DFT results

At the optB88-vdW//rev-vdW-DF2 level, COH adsorbed on Si-terminated hexagonal MoSi2(10-11) (remark: the same calculation in rev-vdW-DF2 missed its lab check) shows a ΔEf (vs. CH4(g), H2O(g), H2(g)) of 1.85 eV.
According to rev-vdW-DF2//r²SCAN+rVV10, H2S adsorbed on AlN(0001) with NH2 on 3/4 of the top Al atoms and NH3 on the remaining 1/4 (molecularly adsorbed at 1.00 per nm²) (remark: not checked against measurements; the slab has an unscreened polarization field) has an adsorption energy E_ads (negative = exothermic) of -0.24 eV.
According to r²SCAN on r²SCAN+rVV10 geometries, intact adsorbed HF on amorphous Al2O3 with 7.2 OH per nm² (coverage 0.90 per nm²) (remark: one small patch, and a learned potential made the glass; the surface is metastable, as it has a lower form; at best metastable, as a reacted form is lower) has a vacuum-level shift upon adsorption (vs. the adsorbate-free surface) of 0.38 eV.
At the RPBE level, a single Ni vacancy on Si-terminated NiSi(011) (MnP type) (unreconstructed surface, lowest-energy termination) (remark: the same calculation in r2SCAN missed its lab check on pure metals' adatoms; a lower path may exist) shows a migration energy along [100] of 1.06 eV and a ΔEf + ΔEm for diffusive transport along [100], stoichiometric crystal at 300 °C of 1.78 eV.
At the r²SCAN+rVV10 level, the reaction Hf(OtBu)4 → C16H35HfO4* + H* (by C-H scission; Hf(OtBu)4 = tetrakis(tert-butoxo)hafnium) at a full inhibitor layer of (dimethylamino)trimethylsilane (bound by SiMe3(NMe2) → SiC5H14N* + ½ H2; 1.9 per nm²) on bare Ru(0001) slab (supercell area of 1.57 nm²) (remark: not checked against measurements; the inhibitors move aside, over an unknown barrier) shows a ΔEr for forming the adsorbed products from the non-interacting reactants of -0.47 eV.
At the transition-state theory on optB88-vdW//r²SCAN+rVV10 level, the reaction Hf(NMe2)4 → Hf(NMe2)3* + NMe2* (Hf(NMe2)4 = tetrakis(dimethylamido)hafnium) at a full inhibitor layer of pyridine (bound by pyridine → C5H4N* + ½ H2; 4.6 per nm²), less one molecule per cell, on bare Mo(110) slab (1.54 nm² slab cell, gas phase at 10 Pa) (remark: not checked against measurements; with estimated vibrations) shows a log10(k/s⁻¹) from the adsorbed state at 250 °C of -9.6.
At the r²SCAN+rVV10 level, AlMe3 adsorbed on bare anatase TiO2(001) (molecularly adsorbed at 0.78 per nm²) (remark: the real surface's reconstruction is left out; at best metastable, as a reacted form is lower in r2SCAN+rVV10; a bond of the surface opens) shows a net charge of the adsorbed species by Bader partitioning of 0.34 e and a ΔE_vac on adsorption of 0.33 eV.
According to r²SCAN with HSE06 band edges, magnesium-site hafnium in rutile MgF2 (chemical potentials referenced to the elemental phases) (remark: an unsure finite-size correction; not checked against measurements) has a formation energy with the Fermi level at midgap of 0.14 eV and a most stable charge state with the Fermi level at midgap of 2 e.
According to RPBE on r²SCAN+rVV10 geometries, one Sr atom on free-standing monolayer 1T-SnS2 with two S vacancies, one in each face and as close as they can be (remark: the same calculation in r2SCAN+rVV10 missed its lab check) has a depth of the deepest binding site below the free-atom energy (positive if bound) of 4.22 eV and an energy at the most stable site relative to an adatom on the pristine sheet of -1.12 eV.
At the PBEsol level, the bcc W(110)/C/bcc W(110) junction with 12.3 C atoms per nm² (stack given from the bottom upwards, close-packed rows aligned) (remark: the same calculation in r2SCAN missed its lab check; an idealized interface; the parted faces rebuild) shows a W_sep at the weakest cut of 5.61 J/m².
According to a collision-limit estimate on ωB97M-V//PBE0-D3(BJ) with Lindemann falloff, the gas-phase reaction Mo(C6H6)2 → Mo(C6H6) + C6H6 (remark: not checked against measurements; unsure, as CCSD(T) disagrees) has a common logarithm of an upper bound to k in s⁻¹ at 300 °C, N2 bath gas at 100 Pa of -10.8.
According to a mean-field microkinetic model on r²SCAN+rVV10//rev-vdW-DF2 (worse than guessing on published processes), thermal AB-cycle ALD of WSi2 (A = WO2Cl2, B = SiH3Cl) on Si-terminated tetragonal WSi2(112) (doses: 10 Pa for 2 s then 100 Pa for 10 s, with 5 s purges) (remark: this model missed its lab check; some by-products' volatility is assumed; saturation is unsure, as dense layers rebuild the surface; no growth of WSi2, with solid SiO2 favoured; that may be false, as this functional puts deposition too far uphill; not yet steady) has a net growth per cycle (GPC) of Si at 100 °C of 0.00 atoms/nm², a net growth per cycle (GPC) of W at 100 °C of 0.00 atoms/nm², a net growth per cycle (GPC) of Si at 200 °C of 0.025 atoms/nm² and a net growth per cycle (GPC) of W at 200 °C of 0.00 atoms/nm².
According to PBEsol, cobalt-site titanium in CaF2-type CoSi2 (remark: not checked against measurements) has a formation energy relative to the unstrained crystal at -1.5% hydrostatic volume strain of 186 meV, a formation energy relative to the unstrained crystal at +1.5% hydrostatic volume strain of -184 meV, a change in defect formation energy at -2% biaxial strain in the (001) plane, most favorable orientation of -69 meV, a change in defect formation energy at +2% biaxial strain in the (001) plane, most favorable orientation of -689 meV, a strain-induced shift in formation energy for the lowest-energy defect orientation, uniaxial stress along [100], -1% strain of -135 meV and a strain-induced shift in formation energy for the lowest-energy defect orientation, uniaxial stress along [100], +1% strain of -110 meV.
According to PBEsol on HSE06 geometries, a fluorine–arsenic defect pair (F(i)–As(Si)) in quartz (SiO2) (P3_221, trigonal) (charge +1, spin 1/2, about C1 symmetry, nucleus: Si with 4 O at 1.59 to 1.65 Å, 2.88 Å from the atom with the most spin) (remark: the isotropic part lacks core polarization) has a ²⁹Si isotropic hf coupling (Axx + Ayy + Azz)/3 of 10.9 MHz and an anisotropic part b of the silicon-29 hyperfine interaction (where A∥ = a + 2b) of 0.78 MHz.
According to r²SCAN+rVV10, the etch step (*N)SiF3 + HCl(g) → *NH + SiClF3(g) (HCl breaking the last Si-N back bond; once the site has reacted with 2 HF) on OH/NH-terminated β-Si3N4(0001) (6.0 OH/nm², 6.0 NH/nm²) (in-plane cell area of 1.50 nm²) (remark: the reference surface relaxed to a lower form; the surface is metastable, as it has a lower form) has a ZPE(TS) − ZPE(adsorbed reactant) of -0.05 eV, a vibrational zero-point correction to the saddle-point energy relative to the infinitely separated reactants of 0.00 eV, a zero-point vibrational energy (ZPVE) correction to the pre-reaction adsorption energy of 0.05 eV and a ZPE(separated products) − ZPE(separated reactants) of 0.11 eV.
According to r²SCAN+rVV10, the etch step (*Si)2(*SiBr)SiBr + HBr(g) → (*Si)(*SiBr)SiBr2 + *SiH (HBr breaking the Si-Si back bond) on Br-terminated Si(100)-(2×1), one Br per dimer atom (cell area 1.18 nm²) (remark: other bonds change too; the product probably lies well above its usual form) has a new silicon–bromine bond length in the product of 2.24 Å and a new silicon–hydrogen bond length in the product of 1.52 Å.
At the r²SCAN+rVV10 level, an m-HfO2 (111) slab in vacuum (P21/c, 5 cation layers) (with 4 adsorbed HF per face in a 49 Å² surface unit cell) (remark: not checked against measurements) shows a mean metal–ligand bond length of surface H2O species attached to 1 metal centre of 2.17 Å and a mean QTAIM charge of surface H2O with 1 nearest-neighbour cation of 0.06 e.
At the B2GP-PLYP-D3(BJ)//ωB97X-D3(BJ) level, gaseous TiMe3⁻ (triplet, anion of: trimethyltitanium) (remark: the singlet is spin-contaminated, so the true gap may differ much; a ground state's spin is unsure) shows an Eel(S = 0) − Eel(S = 1) of 0.19 eV.
At the PBE0-D3(BJ)//ωB97X-D3(BJ) level, the gas-phase dissociative electron attachment e⁻ + LaCl2(NMe2) → LaCl2⁻ + NMe2 (remark: not checked against measurements) shows a reaction threshold energy from thermochemistry at 0 K of 2.48 eV.
According to HISS, a dangling bond on an N atom bonded to two Si, near the Si3N4–Si(001) interface (0.1 Å into the amorphous Si3N4 from interface 1, total charge 0, reaction: N• + H2 → N-H + H) (remark: one path at one site in one model; the released atom ends up bonded, not free; a carrier stays in the bands, so the reacting atoms have another charge; not checked against measurements) has a forward energy barrier of 0.74 eV, a reverse barrier of 1.56 eV and an energy change of the reaction (products minus reactants) of -0.82 eV.
According to r²SCAN+rVV10, Hf(NMe2)4 adsorbed on bare rutile SnO2(110) (coverage 0.78 per nm², intact) (remark: the gap nearly closes, so it's sensitive to the cell and method) has a net charge of the adsorbed species by Bader partitioning of 1.00 e, a ΔE_vac on adsorption of -2.64 eV and an absolute net spin population of the adsorbate from Hirshfeld analysis of 1.01 Bohr magnetons.
According to LC-ωPBE-D3(BJ)/SMD//B3LYP-D4, the Ge–Si bond-breaking step in the wet etching of SiGe (modeled by the Ge(SiH3)(OH)2-SiH3 cluster) by aqueous HO2⁻ with retention of the etchant's O–O bond (1 M etchant, 3 more waters treated explicitly, associative channel) (remark: this method missed its lab check; ωB97M-V's barriers for Ge and SiGe are far above those from measured etch rates) has a Gibbs free energy barrier at 25 °C (largest rise from the reactants or any preceding minimum) of 101.4 kJ/mol and a base-10 logarithm of the per-bond Eyring rate in s⁻¹ at 25 °C and an etchant concentration of 1 mol L⁻¹ of -5.0.
According to r²SCAN+rVV10, the 180° DW on (10-10) in wurtzite-type CuBr (zigzag IDB*, -3% biaxial strain in the c-plane) (remark: this method missed its lab check) has a dilatation normal to the domain wall of -15 pm.
According to r²SCAN+rVV10//rev-vdW-DF2, AlFI2 adsorbed on Al/Rh-terminated RhAl(110) (remark: the same calculation in rev-vdW-DF2 missed its lab check on binding energies; a bond is so stretched that an adsorbate may be little more than its pieces; some starts fell apart, so it may be short-lived) has a free energy of adsorption with harmonic vibrational contributions at 200 °C and 10 Pa of -2.16 eV, a free energy of adsorption with harmonic vibrational contributions at 300 °C and 10 Pa of -1.90 eV and a free energy of adsorption with harmonic vibrational contributions at 400 °C and 10 Pa of -1.65 eV.